Computed values

We ran ωB97M-V/SMD//B3LYP-D4 with 12 explicit outer waters and a learned potential's vibrations on the aqueous conversion of [FeCl3(OH)]⁻ (tetrahedral, sextet) to [FeCl3(OH)(H2O)]⁻ (trigonal bipyramidal, sextet) (balanced by liquid water) (remark: not checked against measurements; unsure by about 10 kJ/mol) and found that its standard Gibbs free energy change at 25 °C is 11.0 kJ mol⁻¹.
We ran ωB97M-V/SMD//B3LYP-D4 with no outer waters on the aqueous conversion of [In(C2H5O7P2)(OH)(H2O)3]⁻ (octahedral, singlet, ligand bound by 2 phosphoryl O, protonated at alcohol O and phosphoryl O) to [In(C2H5O7P2)(OH)(H2O)2]⁻ (octahedral, singlet, ligand bound by 3 phosphoryl O, protonated at alcohol O and phosphoryl O) (balanced by liquid water; ligand, in any protonation state: 1-hydroxyethane-1,1-diphosphonate) (remark: not checked against measurements) and found that its standard Gibbs free energy change at 25 °C is 17.8 kJ mol⁻¹.
When the aqueous conversion of [Ba(C5H7O2)(H2O)7]⁺ (distorted tricapped trigonal prismatic, singlet, ligand bound by 2 carbonyl O) to [Ba(C5H7O2)(H2O)6]⁺ (dodecahedral, singlet, ligand bound by 2 carbonyl O) (balanced by liquid water; ligand, in any protonation state: acetylacetonate) is calculated with r²SCAN-D4/SMD//B3LYP-D4 with no outer waters (remark: not checked against measurements), the standard Gibbs free energy change at 25 °C is 1.8 kJ mol⁻¹.
When the aqueous conversion of [In(C6H15NO3)(H2O)3]³⁺ (capped octahedral, singlet, ligand bound by 3 alcohol OH and 1 amine N, protonated at coordinated alcohol O ×3) to [In(C6H15NO3)(H2O)5]³⁺ (octahedral, singlet, ligand bound by 1 alcohol O, protonated at alcohol O ×2 and amine N) (balanced by liquid water; ligand, in any protonation state: triethanolamine) is calculated with ωB97M-V/SMD//B3LYP-D4 with no outer waters (remark: not checked against measurements), the standard Gibbs free energy change at 25 °C is 23.5 kJ mol⁻¹.
When the aqueous conversion of [Co(C2O4)(OH)(H2O)3]⁻ (octahedral, quartet, ligand bound by 2 carboxyl O) to [Co(C2O4)(OH)(H2O)]⁻ (tetrahedral, quartet, ligand bound by 2 carboxyl O) (balanced by liquid water; ligand, in any protonation state: oxalate) is calculated with PBE0-D3(BJ)/SMD//B3LYP-D4 with no outer waters (remark: not checked against measurements), the standard Gibbs free energy change at 25 °C is -0.4 kJ mol⁻¹.
We ran r²SCAN-D4/SMD//B3LYP-D4 with no outer waters on the aqueous conversion of [In(C4H5NO4)(H2O)3]⁺ (octahedral, singlet, ligand bound by 1 amine N and 2 carboxyl O) to [In(C4H5NO4)(H2O)4]⁺ (capped trigonal prismatic, singlet, ligand bound by 1 amine N and 2 carboxyl O) (balanced by liquid water; ligand, in any protonation state: L-aspartate) (remark: not checked against measurements) and found that its standard Gibbs free energy change at 25 °C is 10.1 kJ mol⁻¹.
We ran r²SCAN-D4/SMD//B3LYP-D4 with no outer waters on the aqueous conversion of [B(HO2)(OH)3]⁻ (tetrahedral, singlet, ligand bound by 1 O, protonated at O) to [B(O2)(OH)2]⁻ (tetrahedral, singlet, ligand bound by 2 O) (balanced by liquid water; ligand, in any protonation state: peroxide) (remark: not checked against measurements) and found that its standard Gibbs free energy change at 25 °C is 14.8 kJ mol⁻¹.
We ran LC-ωPBE-D3(BJ)/SMD//B3LYP-D4 with no outer waters on the aqueous conversion of [Co(O2)(H2O)5]⁺ (octahedral, quintet, ligand bound by 1 O) to [Co(O2)(H2O)4]⁺ (trigonal bipyramidal, quintet, ligand bound by 1 O) (balanced by liquid water; ligand, in any protonation state: peroxide) (remark: not checked against measurements; a ligand is largely a radical, so the oxidation state is only formal) and found that its standard Gibbs free energy change at 25 °C is 15.7 kJ mol⁻¹.
When the aqueous conversion of [Ti(HPO4)(OH)3(H2O)2]⁻ (distorted octahedral, singlet, ligand bound by 1 phosphoryl O, protonated at phosphoryl O) to [Ti(HPO4)(OH)3]⁻ (trigonal bipyramidal, singlet, ligand bound by 2 phosphoryl O, protonated at phosphoryl O) (balanced by liquid water; ligand, in any protonation state: phosphate) is calculated with ωB97M-V/SMD//B3LYP-D4 with no outer waters (remark: not checked against measurements), the standard Gibbs free energy change at 25 °C is -11.8 kJ mol⁻¹.
We ran LC-ωPBE-D3(BJ)/SMD//B3LYP-D4 with no outer waters on the aqueous conversion of [Bi(OH)2(H2O)4]⁺ (roughly octahedral, singlet) to [Bi(OH)2(H2O)3]⁺ (square pyramidal, singlet) (balanced by liquid water) (remark: not checked against measurements) and found that its standard Gibbs free energy change at 25 °C is -15.1 kJ mol⁻¹.
When the aqueous conversion of [Cu(OH)(H2O)5]⁺ (octahedral, doublet) to [Cu(OH)(H2O)3]⁺ (square planar, doublet) (balanced by liquid water) is calculated with ωB97M-V/SMD//B3LYP-D4 with no outer waters (remark: not checked against measurements), the standard Gibbs free energy change at 25 °C is 13.3 kJ mol⁻¹.
When the aqueous conversion of [Cd(CH2N5)(H2O)5]⁺ (distorted octahedral, singlet, ligand bound by 1 ring N) to [Cd(CH2N5)(H2O)4]⁺ (square pyramidal, singlet, ligand bound by 1 ring N) (balanced by liquid water; ligand, in any protonation state: 5-aminotetrazolate) is calculated with r²SCAN-D4/SMD//B3LYP-D4 with no outer waters (remark: not checked against measurements), the standard Gibbs free energy change at 25 °C is 10.5 kJ mol⁻¹.